With MACE-MPA-0 (machine-learned potential), we obtain for tetragonal BaPdN [P4₂/mmc] a bulk modulus B of 61 GPa.
With HSE06, we obtain for hexagonal CaAu₂Ga₃ [P6/mmm] a bulk modulus B of 76 GPa.
Calculations on trigonal Rh₂Ga₂Sn [P3̄m1] with PBEsol yield a bulk modulus B of 139 GPa.
With PBEsol, we obtain for monoclinic Cd₂ZnO₃ [Cc] a bulk modulus B of 117 GPa.
With PBEsol, we obtain for rhombohedral CsOsF₆ [R3̄m] a bulk modulus B of 13 GPa.
Calculations on orthorhombic K₂NaLiSSe [Pmm2] with PBEsol yield a bulk modulus B of 26 GPa.
With PBEsol0, we obtain for monoclinic CuAgBi₂O₄ [C2/m] a bulk modulus B of 56 GPa.
Calculations on cubic PdRhIn₂ [Fm3̄m] with BEEF-vdW yield a bulk modulus B of 120 GPa.
With PBEsol, we obtain for tetragonal CuIn₂PSe₂ [I4̄m2] a bulk modulus B of 64 GPa.
Calculations on monoclinic Ba₂AlIn₃Se₄Te₄ [Pm] with PET-MAD-S 1.6 (machine-learned potential) yield a bulk modulus B of 24 GPa.
With SevenNet-0 (machine-learned potential), we obtain for tetragonal Hf₂RhAu₃ [P4mm] a bulk modulus B of 167 GPa.
Calculations on tetragonal KPd₂P₂ [I4/mmm] with BEEF-vdW yield a bulk modulus B of 34 GPa.
With PBEsol, we obtain for CsAgOsO4 [I-4] a bulk modulus B of 19 GPa.
Calculations on trigonal SrTa₂O₆ [P3̄1m] with PET-OMAD-S (machine-learned potential) yield a bulk modulus B of 98 GPa.
With PET-OMat-S (machine-learned potential), we obtain for monoclinic TiSiO₄ [P2/c] a bulk modulus B of 245 GPa.
Calculations on NaSr2InI6 [R3] with MACE-MPA-0 (machine-learned potential) yield a bulk modulus B of 14 GPa.
Calculations on La2S2Se [Immm] with PET-OMAD-S (machine-learned potential) yield a bulk modulus B of 36 GPa.
Calculations on triclinic In₂AlGaTe₄ [P1] with PET-OMAD-S (machine-learned potential) yield a bulk modulus B of 21 GPa.
With HSE06, we obtain for tetragonal Sr₃AsIBr₂ [P4/mmm] a bulk modulus B of 29 GPa.
With PBEsol, we obtain for tetragonal TiCu₃Zn₄ [P4/mmm] a bulk modulus B of 130 GPa.
With PBEsol, we obtain for hexagonal Ta₂WMoP₄ [P6̄m2] a bulk modulus B of 230 GPa.
With PBEsol, we obtain for orthorhombic Ti₃Mo₅ [Cmmm] a bulk modulus B of 209 GPa.
Calculations on rhombohedral MnFe₂Co [R3̄m] with MEAM (force field) yield a bulk modulus B of 176 GPa.
With PET-OMAD-S (machine-learned potential), we obtain for monoclinic Cu₃Al₂GaS₆ [C2/m] a bulk modulus B of 78 GPa.
With PBEsol, we obtain for tetragonal Y₃ZnCu₂ [P4/mmm] a bulk modulus B of 75 GPa.
Calculations on trigonal HfTiSe₃Te [P3m1] with rVV10 yield a bulk modulus B of 33 GPa.
Calculations on Rh3P3I4Cl2 [Cm] with LDA yield a bulk modulus B of 41 GPa.
With PBEsol+D3, we obtain for CaMgBiCl [R-3m] a bulk modulus B of 44 GPa.
Calculations on monoclinic SbTe₅ [P2/m] with LDA yield a bulk modulus B of 47 GPa.
Calculations on monoclinic AgInGa₄TeS₃Se₄ [Cm] with PBEsol yield a bulk modulus B of 39 GPa.
Calculations on orthorhombic Ta₂MoCN₂ [Ama2] with PBEsol yield a bulk modulus B of 317 GPa.
Calculations on CaRhSn [P4/nmm] with HSE12s yield a bulk modulus B of 66 GPa.